First-principles data

Crystal, System, Method, Remark, ¹¹⁵In C_Q [MHz]
InGaZnO4 quenched into the amorphous state at 270 K ps⁻¹, "In atom (bonded to 5 O; to 6 O without the defect; 2.36 Å from the defect) at an O vacancy (charge +2; the missing O was bonded to 2 In and 2 Zn; nearest metals In at 2.4 Å, Zn at 2.4 Å, In at 2.4 Å, Zn at 2.5 Å and Zn at 3.2 Å)", HSE06 on r2SCAN geometries, "such values missed their lab check, which had only other elements; a learned potential made the glass", -307